Simulation summary

The etch step (*CH2)2(*O)SiF + H2O(g) → (*CH2)(*O)SiF(OH) + *CH3 (H2O breaking the Si-C back bond; CH2 in place of two of the site's O neighbours) on hydroxylated low-cristobalite SiO2(101) with 4.9 non-geminal silanols per nm² (1.63 nm^2 surface supercell) was studied in r2SCAN+rVV10, where its Bader atomic charge of the reacting silicon atom in the transition-state structure equals 3.18 e, its Bader atomic charge of the reacting carbon atom in the transition-state structure equals -1.33 e, its Bader atomic charge of the reacting oxygen atom in the transition-state structure equals -1.36 e and its Bader atomic charge of the reacting hydrogen atom in the transition-state structure equals 0.54 e.
The reaction [C2H2N3]* + MoO2Cl2 → Cl* + [C2H2N3]MoO2Cl at a full inhibitor layer of 1,2,4-triazole (bound by triazole + NH2* → C2H2N3* + NH3; 3.4 per nm²), less one molecule per cell, on non-crystalline Si3N4 with 4.3 surface NH2 and 4.3 surface NH per square nanometer (simulation cell cross-section 1.16 nm²) was studied in r2SCAN+rVV10 (remark: one patch of a glass that a learned potential made; the slab has a lower form), where its QTAIM charge of the reacting Si atom at the transition state equals 3.04 e, its QTAIM charge of the reacting N atom at the transition state equals -0.94 e, its QTAIM charge of the reacting Mo atom at the transition state equals 2.51 e and its QTAIM charge of the reacting Cl atom at the transition state equals -0.69 e.